Calculated properties

* a-ZrO2 on a-Al2O3, Zr atom (bonded to 6 O at 2.01 to 2.45 Å; 2.2 Å from the defect's centre; 2.8 Å into the amorphous ZrO2 from the interface) at an O vacancy (charge 0; 1.7 Å into the amorphous ZrO2 from the interface) in a stack: r2SCAN ΔSCF on HSE06 geometries (remark: atoms' shifts narrowly missed their lab check; one small model of the interface) core-level shift (CLS) of Zr 3d from its mean binding energy inside the pristine (defect-free) amorphous ZrO2 -0.45 eV
* monoclinic ZrO2, N_O-v_O pair, charge +1, on the O site with 3 Zr at 2.05 to 2.16 Å and the O site with 4 Zr at 2.15 to 2.27 Å, atom: Zr with 5 O at 2.06 to 2.27 Å and 1 N at 2.08 Å, 2.1 Å from the defect: r2SCAN ΔSCF (remark: such values missed their lab check, which had only other elements) Zr 3d core-electron binding energy shift (ΔCEBE) relative to the pristine lattice -0.30 eV, Zr 3d BE shift due to initial-state effects, relative to the perfect lattice -0.19 eV, final-state contribution to the Zr 3d core-level shift relative to the perfect crystal -0.11 eV
* orthorhombic Hf0.5Zr0.5O2(100) slab supported on non-crystalline SiO2, Zr atom (bonded to 6 O at 2.08 to 2.56 Å; 1.7 Å from the defect's centre; 6.3 Å into the orthorhombic Hf0.5Zr0.5O2 from the interface) at an O vacancy (charge -2; 5.7 Å into the orthorhombic Hf0.5Zr0.5O2 from the interface) in a stack: PBEsol ΔSCF on HSE06 geometries (remark: atoms' shifts narrowly missed their lab check; one small model of the interface; the alloy is an ordered stand-in) Zr 3d CLS vs. the same atom with the defect absent -2.05 eV, Zr 3d core-level shift in the initial-state approximation, with respect to the same atom in the absence of the defect -1.08 eV, screening part of the defect-induced Zr 3d core-level shift (same atom, with vs. without the defect) -0.97 eV
* hafnium zirconium oxide (HfZrO4) in Pc, F_O-N_O pair, polar orthorhombic phase, Hf and Zr in alternate (001) planes, charge +2, on the O site with 2 Hf at 2.04 to 2.13 Å and 1 Zr at 2.17 Å and the O site with 2 Zr at 2.04 to 2.16 Å and 1 Hf at 2.13 Å, atom: Zr with 5 O at 2.04 to 2.12 Å, 1 N at 2.17 Å and 1 F at 2.38 Å, 2.2 Å from the defect: PBEsol ΔSCF on r2SCAN geometries (remark: such values missed their lab check, which had only other elements) Zr 3d core-electron binding energy shift (ΔCEBE) relative to the pristine lattice 0.12 eV
* monoclinic ZrO2(010) between TiN(001) electrodes with 5.5 more O per nm², Zr atom (bonded to 6 O at 2.05 to 2.15 Å; 3.5 Å from the defect's centre; 3.4 Å into the monoclinic ZrO2(010) from the electrode's outer plane) at La on Zr's site (2.8 Å into the monoclinic ZrO2(010) from the electrode's outer plane) in a stack: PBEsol ΔSCF on r2SCAN geometries (remark: atoms' shifts narrowly missed their lab check; one small model of the interface; includes a wider rearrangement of the stack; without the defect, a final state screened by an electron from the metal, up to 1 eV under the poorly screened one; a final state screened by an electron from the metal, up to 1 eV under the poorly screened one) Zr 3d CLS vs. the same atom with the defect absent -0.23 eV, Zr 3d core-level shift in the initial-state approximation, with respect to the same atom in the absence of the defect -0.41 eV, screening part of the defect-induced Zr 3d core-level shift (same atom, with vs. without the defect) 0.18 eV
* α-quartz SiO2, Zr_Si-H_i pair, charge +1, atom: Zr with 4 O at 1.91 to 2.13 Å, part of the defect: HSE06 ΔSCF on r2SCAN geometries (remark: such values missed their lab check, which had only other elements) Zr 3d XPS chemical shift vs. Zr on the Si site (q = 0) 1.63 eV